Computed values

1. low-density amorphous structure of InGaZnO₄ at 5.53 grams per cubic centimetre, O atom (bonded to 1 In, 1 Ga and 2 Zn; 3.78 Å from the defect) at an O vacancy holding two H (charge +2; as one H on metal and a hydroxyl; the missing O was bonded to 2 In and 1 Zn; nearest metals In at 2.1 Å, In at 2.1 Å, Zn at 2.6 Å, Zn at 3.6 Å and Zn at 3.6 Å): r2SCAN (remark: such values missed their lab check; a learned potential made the glass) C_Q(¹⁷O) 3.42 MHz, quadrupole asymmetry parameter η 0.72